First-principles data

When Al3 Zr1 (space group I4/mmm) (D0₂₃, [001] tension, lattice free to relax in all other stress components) is calculated with RPBE, the tensile stress (true) at 1% extension is 1.79 GPa, the tensile stress (true) at 2.5% extension is 4.29 GPa, the tensile stress (true) at 5% extension is 8.17 GPa, the tensile stress (true) at 7.5% extension is 11.6 GPa, the tensile stress (true) at 10% extension is 14.5 GPa and the tensile stress (true) at 12.5% extension is 16.7 GPa.

When gaseous SbMe2(NCO) (name: (isocyanato)dimethylantimony) is calculated with binary-encounter-Bethe (BEB) theory on G0W0 levels//ωB97X-D3(BJ) (remark: not checked against measurements), the rate coefficient for ionization by electron impact (Maxwell–Boltzmann distribution, k_BT_e = 2 eV) is 4.1e-16 m³/s, the rate coefficient for ionization by electron impact (Maxwell–Boltzmann distribution, k_BT_e = 3 eV) is 3.2e-15 m³/s, the rate coefficient for ionization by electron impact (Maxwell–Boltzmann distribution, k_BT_e = 5 eV) is 2.1e-14 m³/s and the rate coefficient for ionization by electron impact (Maxwell–Boltzmann distribution, k_BT_e = 10 eV) is 1.1e-13 m³/s.